Crystal & Case & Functional & Remark & Adsorption energy before reaction (negative if bound) [eV] & Reaction energy (from the separated reactants to the product) [eV] \\
\hline
(2×1) Si(100) with one hydrogen atom chemisorbed on each atom of the surface dimers & etch step (*O)2(*SiH)SiH + HCl(g) → (*O)(*SiH)SiHCl + *OH (HCl breaking the Si-O back bond; O inserted in two of its back bonds), simulation cell of 1.18 nm² & r2SCAN+rVV10 & not checked against measurements & -0.28 & -0.18 \\